Within MACE-MPA-0 (machine-learned potential), the neutral point defect v_{S} (site 3 of 4) in Mg₆ZnS₇ [R3̄m] (supercell size: 42 atoms, reference: pure elements) is found to have a defect formation energy of 4.03 eV.
ordered Si₀.₅Ge₀.₂₅Sn₀.₂₅ [P3m1] was studied in LDA, where its density of states within about 0.4 eV of the Fermi level equals 0.073 states/eV per atom.
Within PBE, the (101) surface of tetrataenite (NiFe) (film 12.1 angstroms in thickness) is found to have a net moment of 1.63 μB per atom.
a CoCu(001) slab [Pmmn] (film 5.0 angstroms in thickness) was studied in MEAM (force field), where its surface energy equals 1.45 J/m².
Within PBEsol, the (11-20) surface of WC-type VN [P-6m2] (8.2 Å film) is found to have a density of states within about 0.2 eV of the Fermi level of 0.646 states/eV per atom.
Within RPBE, ordered In₀.₂Ga₀.₄Al₀.₄As [Imm2] is found to have a mean electron mass of 0.08 electron masses.
A neutral Cd vacancy (site 2 of 2) in Cd2ZnS3 [Cmc21] (24-atom cell) was studied in PBE (remark: doubtful: the moment doesn't fit the electron count, so bands are partly filled on this k-mesh), where its net spin moment of the cell equals 1.444 μB and its largest spin moment on one atom equals 0.194 μB.
Within optB86b-vdW, the point defect Cr_{W} in WSiC₂ [P6₃mc] (substitution level 1/8) is found to have a density of states within about 0.4 eV of the Fermi level of 0.429 states/eV per atom, a spin polarisation near the Fermi level of 5.26 %, a net spin moment of the cell of 1.377 μB and a largest spin moment on one atom of 1.401 μB.